Computed values

Crystal, Space group, Case, Method, Remark, Result
alpha-quartz SiO2, P3221, "aluminum–tin defect pair (Al_Si–Sn_Si), total magnetic moment 2 μB for q = +1 and 1 μB for q = 0, metastable configuration at q = 0", hybrid DFT (HSE06), such values missed their lab check, "accepting-mode phonon energy ħΩ for charge state +1, along the +1/0 configuration coordinate 18 meV; ΔE_rel at q = 0, initial geometry q = +1 1.33 eV; S (q = 0, from the q = +1 geometry) 45; accepting-mode phonon energy ħΩ for charge state 0, along the +1/0 configuration coordinate 24 meV; emission bandwidth at 0 K for electron capture by a center of charge +1 0.58 eV"
monoclinic ZrO2, P21/c, "Ni on Zr's site, net spin 2 μB at charge +2 and 1 μB at charge +1, in a metastable form at charge +2", DD-r2SCAN, the same atoms are lower as another defect; such values missed their lab check, "accepting-mode phonon energy ħΩ for charge state +2, along the +2/+1 configuration coordinate 33 meV; ΔE_rel at q = +1, initial geometry q = +2 1.33 eV; S (q = +1, from the q = +2 geometry) 32; accepting-mode phonon energy ħΩ for charge state +1, along the +2/+1 configuration coordinate 37 meV; emission bandwidth at 0 K for electron capture by a center of charge +2 0.58 eV"